A15 Nb3Ge, substitutional scandium on the niobium site (Sc_Nb), Sc doping level: 16.7% by SCAN → mean density of states in a window of roughly ±0.4 eV centred on EF 1.088 states/eV per atom
Ag4BiSb (F-43m), Sn substituting for Bi, 1 in 4 by PBEsol (remark: doubtful) → substitution energy -0.15 eV
Zr2Pd9Ge (P4/mmm) by TM → mean density of states in a window of roughly ±0.4 eV centred on EF 0.224 states/eV per atom
AuPd2RhBa6 (R3), neutral palladium self-interstitial (Pd_i), vs. pure elements, 30 atoms/cell by PBEsol → defect formation energy -0.49 eV